Computed values

We ran r²SCAN on intermetallic LaRhAuSn₂ (P4/nmm, no. 129) and found that its main component Vzz of the EFG tensor at Au is -10.6 ×10²¹ V/m², its (Vxx − Vyy)/Vzz at the Au site is 0.00, its absolute value of eQV_zz/h at the gold nucleus is 140 MHz and its highest Au NQR frequency is 70.1 MHz.
When intermetallic Ba₂AuGa (P2₁/m, no. 11) is calculated with r²SCAN, the main component Vzz of the EFG tensor at Au is -41.5 ×10²¹ V/m², the (Vxx − Vyy)/Vzz at the Au site is 0.16, the absolute value of eQV_zz/h at the gold nucleus is 549 MHz and the highest Au NQR frequency is 276 MHz.
We ran r2SCAN+rVV10 on HgAuI₃ (mercury gold iodide) (P-1, no. 2) and found that its main component Vzz of the EFG tensor at Hg is 19.6 ×10²¹ V/m², its (Vxx − Vyy)/Vzz at the Hg site is 0.88, its absolute value of eQV_zz/h at the mercury nucleus is 184 MHz, its highest Hg NQR frequency is 103 MHz, its main component Vzz of the EFG tensor at Au is -36.2 ×10²¹ V/m² and its (Vxx − Vyy)/Vzz at the Au site is 0.16.
When Cs₆Au₄H (cesium gold hydride) (P4/mnc, no. 128) is calculated with r²SCAN, the main component Vzz of the EFG tensor at Au is -15.3 ×10²¹ V/m², the (Vxx − Vyy)/Vzz at the Au site is 0.49, the absolute value of eQV_zz/h at the gold nucleus is 202 MHz and the highest Au NQR frequency is 105 MHz.
We ran r²SCAN on ScAu2Si (Cmcm) and found that its main component Vzz of the EFG tensor at Au is 8.43 ×10²¹ V/m² and its (Vxx − Vyy)/Vzz at the Au site is 0.81.
When HgZr₂I₄ (mercury zirconium iodide) (C2/m, no. 12) is calculated with r2SCAN+rVV10, the main component Vzz of the EFG tensor at Hg is 4.49 ×10²¹ V/m², the (Vxx − Vyy)/Vzz at the Hg site is 0.16, the absolute value of eQV_zz/h at the mercury nucleus is 42.0 MHz and the highest Hg NQR frequency is 21.1 MHz.
We ran r2SCAN+rVV10 on Y₄IrSe₂ (yttrium iridium selenide) (Cmcm, no. 63) and found that its main component Vzz of the EFG tensor at Ir is -31.2 ×10²¹ V/m², its (Vxx − Vyy)/Vzz at the Ir site is 0.60, its absolute value of eQV_zz/h at the iridium nucleus is 616 MHz, its highest Ir NQR frequency is 326 MHz, its main component Vzz of the EFG tensor at Se is 1.50 ×10²¹ V/m² and its (Vxx − Vyy)/Vzz at the Se site is 0.93.
We ran r²SCAN on intermetallic ZrAuIn₂ (P4/mmm, no. 123) and found that its main component Vzz of the EFG tensor at Au is 18.3 ×10²¹ V/m² and its (Vxx − Vyy)/Vzz at the Au site is 0.00.
We ran r²SCAN on intermetallic La₂PtAl₆ (P-3m1, no. 164) and found that its main component Vzz of the EFG tensor at Pt is -3.45 ×10²¹ V/m² and its (Vxx − Vyy)/Vzz at the Pt site is 0.00.
When Ba2Ag2Au (Amm2) is calculated with r²SCAN, the main component Vzz of the EFG tensor at Au is 23.4 ×10²¹ V/m², the (Vxx − Vyy)/Vzz at the Au site is 0.56, the absolute value of eQV_zz/h at the gold nucleus is 310 MHz and the highest Au NQR frequency is 163 MHz.
We ran r²SCAN on CaOsF₆ (calcium osmium fluoride) (R-3, no. 148) and found that its main component Vzz of the EFG tensor at Os is 44.2 ×10²¹ V/m² and its (Vxx − Vyy)/Vzz at the Os site is 0.29.
When AuAsTe (Pca2₁, no. 29) is calculated with r2SCAN+rVV10, the main component Vzz of the EFG tensor at Au is 25.5 ×10²¹ V/m², the (Vxx − Vyy)/Vzz at the Au site is 0.06, the absolute value of eQV_zz/h at the gold nucleus is 338 MHz and the highest Au NQR frequency is 169 MHz.
When Ti3Mo2Pt (P4/mmm) is calculated with r²SCAN, the main component Vzz of the EFG tensor at Pt is -26.1 ×10²¹ V/m² and the (Vxx − Vyy)/Vzz at the Pt site is 0.00.
We ran r²SCAN on SrOsO₄ (strontium osmium oxide) (Pbcm, no. 57) and found that its main component Vzz of the EFG tensor at Os is -44.3 ×10²¹ V/m² and its (Vxx − Vyy)/Vzz at the Os site is 0.71.
We ran r²SCAN on intermetallic Ca₂Pd₃PtSn₄ (P-4m2, no. 115) and found that its main component Vzz of the EFG tensor at Pt is 3.95 ×10²¹ V/m² and its (Vxx − Vyy)/Vzz at the Pt site is 0.00.
We ran r²SCAN on intermetallic Co₅Ir₂ (C2/m, no. 12) and found that its main component Vzz of the EFG tensor at Ir is -4.02 ×10²¹ V/m², its (Vxx − Vyy)/Vzz at the Ir site is 0.29, its absolute value of eQV_zz/h at the iridium nucleus is 79.3 MHz and its highest Ir NQR frequency is 40.2 MHz.
We ran r²SCAN on CePt₂B (cerium platinum boride) (P6₂22, no. 180) and found that its main component Vzz of the EFG tensor at Pt is 26.0 ×10²¹ V/m² and its (Vxx − Vyy)/Vzz at the Pt site is 0.48.
When osmium digermanide (OsGe₂) (C2/m, no. 12) is calculated with r²SCAN, the main component Vzz of the EFG tensor at Os is 22.8 ×10²¹ V/m², the (Vxx − Vyy)/Vzz at the Os site is 0.67, the absolute value of eQV_zz/h at the osmium nucleus is 474 MHz and the highest Os NQR frequency is 254 MHz.
We ran r²SCAN on Sc₂AuAs (scandium gold arsenide) (Cmcm, no. 63) and found that its main component Vzz of the EFG tensor at Au is -36.9 ×10²¹ V/m², its (Vxx − Vyy)/Vzz at the Au site is 0.23, its absolute value of eQV_zz/h at the gold nucleus is 488 MHz and its highest Au NQR frequency is 246 MHz.
We ran r²SCAN on LaOs₂Si₂ (lanthanum osmium silicide) (I4/mmm, no. 139) and found that its main component Vzz of the EFG tensor at Os is 20.2 ×10²¹ V/m² and its (Vxx − Vyy)/Vzz at the Os site is 0.00.
When intermetallic YPtAl₅ (P4/mmm, no. 123) is calculated with r²SCAN, the main component Vzz of the EFG tensor at Pt is 4.93 ×10²¹ V/m² and the (Vxx − Vyy)/Vzz at the Pt site is 0.00.
When intermetallic Ba₂Pd₄AuGa₃ (P-4m2, no. 115) is calculated with r²SCAN, the main component Vzz of the EFG tensor at Au is 7.95 ×10²¹ V/m² and the (Vxx − Vyy)/Vzz at the Au site is 0.00.
When 2H-gold is calculated with r²SCAN, the main component Vzz of the EFG tensor at Au is 1.74 ×10²¹ V/m², the (Vxx − Vyy)/Vzz at the Au site is 0.00, the absolute value of eQV_zz/h at the gold nucleus is 23.0 MHz and the highest Au NQR frequency is 11.5 MHz.
When intermetallic TiIrPtAl (I-4m2, no. 119) is calculated with r²SCAN, the main component Vzz of the EFG tensor at Ir is -7.67 ×10²¹ V/m² and the (Vxx − Vyy)/Vzz at the Ir site is 0.00.
When intermetallic MoRhPt (Imm2, no. 44) is calculated with r²SCAN, the main component Vzz of the EFG tensor at Pt is 6.05 ×10²¹ V/m² and the (Vxx − Vyy)/Vzz at the Pt site is 0.55.
We ran r²SCAN on Hf₃NiRhAuAl₃ (P-6, no. 174) and found that its main component Vzz of the EFG tensor at Hf is 10.3 ×10²¹ V/m², its (Vxx − Vyy)/Vzz at the Hf site is 0.12, its absolute value of eQV_zz/h at the hafnium nucleus is 839 MHz and its highest Hf NQR frequency is 179 MHz.
When AuGe3Te4 (Amm2) is calculated with r2SCAN+rVV10, the main component Vzz of the EFG tensor at Au is 2.46 ×10²¹ V/m², the (Vxx − Vyy)/Vzz at the Au site is 0.33, the absolute value of eQV_zz/h at the gold nucleus is 32.6 MHz and the highest Au NQR frequency is 16.6 MHz.
When Sr₂CmOsO₆ (P2₁/c, no. 14) is calculated with r²SCAN, the main component Vzz of the EFG tensor at Os is 1.57 ×10²¹ V/m² and the (Vxx − Vyy)/Vzz at the Os site is 0.48.
When La3Mg3Pd2Au (P-62m) is calculated with r²SCAN, the main component Vzz of the EFG tensor at Au is 3.91 ×10²¹ V/m², the (Vxx − Vyy)/Vzz at the Au site is 0.00, the absolute value of eQV_zz/h at the gold nucleus is 51.7 MHz and the highest Au NQR frequency is 25.8 MHz.
We ran r²SCAN on intermetallic Y₃Ir₂Ga (P4/mmm, no. 123) and found that its main component Vzz of the EFG tensor at Ir is -4.98 ×10²¹ V/m², its (Vxx − Vyy)/Vzz at the Ir site is 0.00, its absolute value of eQV_zz/h at the iridium nucleus is 98.2 MHz and its highest Ir NQR frequency is 49.1 MHz.
When La3Ru2Au (P4/mmm) is calculated with r²SCAN, the main component Vzz of the EFG tensor at Ru is 2.38 ×10²¹ V/m², the absolute value of eQV_zz/h at the ruthenium nucleus is 26.5 MHz, the highest Ru NQR frequency is 7.94 MHz, the main component Vzz of the EFG tensor at Au is 2.08 ×10²¹ V/m² and the (Vxx − Vyy)/Vzz at the Au site is 0.00.
When NdOs₄P₁₂ (neodymium osmium phosphide) (Im-3, no. 204) is calculated with r²SCAN, the main component Vzz of the EFG tensor at Os is 19.7 ×10²¹ V/m², the (Vxx − Vyy)/Vzz at the Os site is 0.00, the absolute value of eQV_zz/h at the osmium nucleus is 410 MHz and the highest Os NQR frequency is 205 MHz.